With r2SCAN on HSE06 geometries, we obtain for Ir_i in gallium nitride (charge +2, spin 1/2, about Cs symmetry, nucleus: Ga with 4 N at 1.89 to 2.12 Å and 1 Ir at 2.54 Å, 2.54 Å from the atom with the most spin) (remark: this charge is never the stable one) a ⁶⁹Ga quadrupolar coupling constant CQ of 52.6 MHz and a net spin within the atom's Voronoi cell of 0.002 electrons.
Calculations on Se on O's site in bixbyite In2O3 (Ia-3) (charge +4, Se relaxed off the site, like an interstitial beside a vacancy, no free-carrier scattering, 1e20 defects/cm³) with HSE06 (partly with r2SCAN force constants) + T-matrix and Boltzmann transport (remark: the same calculation in r2SCAN missed its lab check on dopants that give free carriers; the defect's scattering is probably a little low) yield a kL (T = 200 K) of 8.49 W/m-K, a kL (T = 400 K) of 5.33 W/m-K and a kL (T = 600 K) of 4.16 W/m-K.